an O vacancy near the interface of GeO2 on Ge(001), 1.9 Å into the amorphous GeO2 from interface 1, total charge 0, reaction: Ge-Ge + H2O → Ge-OH + H-Ge by HISS (remark: one path at one site in one model; may include a change elsewhere in the stack; not checked against measurements) -> formation energy of the initial state from the neutral site and gas-phase H2O -0.20 eV
vacant O site near the boundary between HfO2/SiO2 and a Si0.75Ge0.25(001) layer constrained to the in-plane Si lattice constant, 0.7 Å into the amorphous SiO2 from interface 1, the upper (001) face of Si0.75Ge0.25 against SiO2, total charge 0, reaction: Si-Si + H2O → Si-OH + H-Si by r2SCAN (remark: one path at one site in one model; not checked against measurements) -> formation energy of the initial state from the neutral site and gas-phase H2O -0.17 eV, apparent reaction barrier measured from the isolated neutral site and gaseous H2O 0.52 eV, E_FS − E(site⁰) − E(H2O, gas) -1.66 eV